[DD-r²SCANH] BeCN2 (I-4m2), +4.5% biaxial strain in the (001) plane: calculated band gap = 6.52 eV
[r2SCAN meta-GGA] orthorhombic InAlPAs (Pmm2), under uniaxial strain of +1.5% in the [001] direction: average volume per atom = 24.3 Å³/atom
[DFT (PBEsol)] Sc3Al2AgSe8 (R3m): lowest optical-branch frequency at the BZ center (negative for an imaginary mode) = 53.09 1/cm
[MACE-MPA-0 (machine-learned potential)] TiSnTe2Se2 (C2): maximum zone-centre phonon frequency ω_max of the modelled cell = 272.5 1/cm
[r2SCAN meta-GGA] orthorhombic ordered Mg0.75Cd0.25O (Cmmm), pressure: 5 GPa: first-shell Cd bond distance (max.) = 2.262 Å, ΔV/V0 = -2.861 %
[DFT (PBEsol)] tetragonal HfCuCd (P4/nmm): heat of formation = 0.13 eV per atom
[MEAM (force field)] VNi5 (C2/m): bulk modulus B0 = 193 GPa
[PET-OMat-S (machine-learned potential)] orthorhombic Sr2Zn4AlGaGe2 (Amm2): heat of formation = -0.37 eV per atom